First-principles data

CaLa2CoBi (Imma), -0.5% isotropic strain within the (001) plane by r2SCAN → longest Bi–neighbour distance in the first coordination sphere 3.818 Å, strain perpendicular to the (001) plane 0.326 %
Fe5PtPdNi (Amm2), +1% isotropic strain within the (001) plane by EAM (force field) → ΔE vs. the undeformed cell 0.520 meV per atom, mean in-plane stress σ∥ (positive = tensile) 0.601 GPa
Tl2MgBr2Cl2 (I4/mmm) by r2SCAN → calculated minimum direct energy gap 3.999 eV
Ni5Al6 (Immm) by r2SCAN → mean atomic volume 12.5 Å3/atom